r2SCAN+rVV10 gives the reaction Hf(NMe2)4 → C8H23HfN4* + H* (by C-H scission; Hf(NMe2)4 = tetrakis(dimethylamido)hafnium) at a full inhibitor layer of acetylacetone (enol) (bound by Hacac → C5H7O2* + ½ H2; 2.5 per nm²), less one molecule per cell, on clean ruthenium (0001) surface (cell footprint 1.57 nm²) a Bader charge of the reacting Ru atom at the transition state of 0.05 e, a Bader charge of the reacting C atom at the transition state of 0.30 e and a Bader charge of the reacting H atom at the transition state of -0.06 e.